Computed values

- Hf(OEt)4 adsorbed on amorphous SiO2 with 4.1 OH per nm², adsorbed without dissociation, 0.34/nm²: r2SCAN+rVV10 (remark: one small patch, and a learned potential made the glass; the surface is metastable, as it has a lower form; at best metastable, as a reacted form is lower in r2SCAN+rVV10) shortest adsorbate–surface Hf–O distance 2.37 Å, shortest O-H···O hydrogen bond length, from surface H to acceptor O 1.53 Å, largest-magnitude change in Hf-O bond length on adsorption (signed) 0.085 Å, largest-magnitude change in C-O bond length on adsorption (signed) 0.038 Å
- Hf(OMe)4 adsorbed on amorphous Si2N2O with 1.7 NH2, 3.4 OH and 3.4 NH per nm², adsorbed without dissociation, 0.85/nm²: r2SCAN+rVV10 (remark: one small patch, and a learned potential made the glass; the surface is metastable, as it has a lower form) shortest adsorbate–surface Hf–O distance 2.24 Å, shortest O-H···O hydrogen bond length, from surface H to acceptor O 1.67 Å, largest-magnitude change in Hf-O bond length on adsorption (signed) 0.133 Å, largest-magnitude change in C-O bond length on adsorption (signed) 0.036 Å